Compound; Case; Theory; Remark; Height of the monolayer's topmost atom above that of the uncoated surface, excluding hydrogen atoms [angstrom]
uncoated NiAl(110) substrate; ordered monolayer of the carboxylic acid C12H24O2 (R-COOH → RCOO* + ½ H2, R = undecyl), 3.46 molecules per nm², 2 per cell; rev-vdW-DF2; this kind of calculation missed its lab check; 11.8
uncoated RuAl(110) substrate; ordered monolayer of the alkyne C10H18 (R-C≡CH → RCC* + ½ H2, R = octyl), 3.99 molecules per nm², 1 per cell; rev-vdW-DF2; "this kind of calculation missed its lab check; r2SCAN+rVV10's magnetism here may be an artefact"; 9.1
clean (001) surface of monoclinic ZrO2; ordered monolayer of the sulfonic acid C10H5F17O3S (R-SO3H → RSO3* + H*, R = 1H,1H,2H,2H-perfluorodecyl, H* on a surface anion), 3.73 molecules per nm², 1 per cell; rev-vdW-DF2; this kind of calculation missed its lab check; 14.5
uncoated MgO(100) substrate; ordered monolayer of the phosphonic acid C4H11O3P (R-PO(OH)2 → RPO3H* + H*, R = butyl, H* on a surface anion), 3.25 molecules per nm², 2 per cell; rev-vdW-DF2; this kind of calculation missed its lab check; 6.1
uncoated AlN(10-10) substrate; ordered monolayer of the alcohol C18H38O (R-OH → RO* + H*, R = octadecyl, H* on a surface anion), 4.32 molecules per nm², 2 per cell; rev-vdW-DF2; this kind of calculation missed its lab check; 18.4
adsorbate-free Pt(111) surface; ordered monolayer of the thiol C12H23F3S (R-SH → RS* + ½ H2, R = 12,12,12-trifluorododecyl), 5 molecules per nm², 1 per cell; rev-vdW-DF2; this kind of calculation missed its lab check; 16.3
adsorbate-free Re(0001) surface; ordered monolayer of the phosphonic acid C12H27O3P (R-PO(OH)2 → RPO3H* + ½ H2, R = dodecyl), 3.81 molecules per nm², 1 per cell; rev-vdW-DF2; this kind of calculation missed its lab check; 13.3
clean (1-102) facet of α-phase Al2O3; ordered monolayer of the thiol C6H6S (R-SH → RS* + H*, R = phenyl, H* on a surface anion), 4.11 molecules per nm², 2 per cell; rev-vdW-DF2; this kind of calculation missed its lab check; 5.6
TiO2 (anatase, (101) surface, no adsorbates); ordered monolayer of C6H6O (R-OH → RO* + H*, R = phenyl, H* on a surface anion), 5.17 molecules per nm², 2 per cell; rev-vdW-DF2; this kind of calculation missed its lab check; 5.2
bare Rh(111); ordered monolayer of the alcohol C12H26O (R-OH → RO* + ½ H2, R = dodecyl), 4.02 molecules per nm², 1 per cell; rev-vdW-DF2; this kind of calculation missed its lab check; 12.1
bare Ni(111); ordered monolayer of the amine C6H7N (R-NH2 → RNH2*, R = phenyl), 3.85 molecules per nm², 2 per cell; rev-vdW-DF2; this kind of calculation missed its lab check; 5.3
adsorbate-free Ir(111) surface; ordered monolayer of the carboxylic acid C7H6O2 (R-COOH → RCOO* + ½ H2, R = phenyl), 3.93 molecules per nm², 2 per cell; rev-vdW-DF2; this kind of calculation missed its lab check; 6.7
clean rutile GeO2(110) slab; ordered monolayer of the alcohol C4H10O (R-OH → RO* + H*, R = butyl, H* on a surface anion), 3.74 molecules per nm², 2 per cell; rev-vdW-DF2; "this kind of calculation missed its lab check; sensitive to the slab's thickness; protons moved, so the layer isn't quite the equation's product"; 4.1
bare θ-TaN(0001), ending in Ta; ordered monolayer of the thiol C10H5F17S (R-SH → RS* + ½ H2, R = 1H,1H,2H,2H-perfluorodecyl), 2.69 molecules per nm², 1 per cell; rev-vdW-DF2; this kind of calculation missed its lab check; 11.0
bare tetragonal SrTiO3(001), TiO2-ended; ordered monolayer of the amine C4H11N (R-NH2 → RNH2*, R = butyl), 3.3 molecules per nm², 1 per cell; rev-vdW-DF2; this kind of calculation missed its lab check; 4.3
adsorbate-free Au(111) surface; ordered monolayer of the alkyne C12H5F17 (R-C≡CH → RCC* + ½ H2, R = 1H,1H,2H,2H-perfluorodecyl), 2.75 molecules per nm², 1 per cell; rev-vdW-DF2; "this kind of calculation missed its lab check; without the herringbone reconstruction"; 11.9
adsorbate-free Co(0001) surface; ordered monolayer of the thiol C12H26S (R-SH → RS* + ½ H2, R = dodecyl), 4.76 molecules per nm², 1 per cell; rev-vdW-DF2; this kind of calculation missed its lab check; 14.2